First-principles data

orthorhombic CNaNpO5 (100) surface in Pmn2_1, 4.9 Å thick; HSEsol; IP: 5.55 eV
Te2W, atomically thin sheet; LDA; IP: 5.00 eV
trigonal O6SrTa2 (11-20) surface in P-31m, 5.3 Å thick; PBEsol; IP: 6.72 eV
monoclinic Ba2Bi2Ge (010) surface in C2/m, 9.2 Å thick; r2SCAN; IP: 3.32 eV
Mg2TaN3 in C2/m, (010) surface, 13.9 Å film; r2SCAN; IP: 4.66 eV
monoclinic ordered In2S1.5Se1.5 (100) surface in C2, 19.6 Å thick; PBEsol; IP: 5.89 eV
Hg3ZnS4, (010) film, about 8 Å thick (on the ordered crystal's own axes), with Se for the outermost S; PBEsol; IP: 5.45 eV
orthorhombic CaPPt (110) surface in Pmc2_1, 7.7 Å thick; rev-vdW-DF2; IP: 3.64 eV
mixed-valence perovskite AuBr3Cs (100) surface, 11.5 Å thick; WC; IP: 6.19 eV
monoclinic HfS2Se2Zr in C2/m, atomically thin sheet, 5-layer; optB88-vdW; IP: 6.16 eV
orthorhombic MgNb2S4 (001) surface in Pnnm, 6.7 Å thick; r2SCAN; IP: 4.19 eV
orthorhombic As2Cd (110) surface in Pna2_1, 9.9 Å thick; mBEEF; IP: 4.93 eV
rhombohedral ordered Ba0.8Ca0.2Te (11-20) surface in R-3m, 4.8 Å thick; r2SCAN; IP: 4.62 eV
monoclinic BrNaO2 (010) surface in P2_1/c, 11.3 Å thick; PBEsol; IP: 4.67 eV
rhombohedral Mg2STe4Zn3 (11-20) surface in R3m, 8.6 Å thick; PBEsol; IP: 5.39 eV
orthorhombic CdPb2Se2Te (010) surface in Immm, 9.1 Å thick; HSE06 (remark: doubtful: this k-mesh is coarse for a metal); IP: 4.61 eV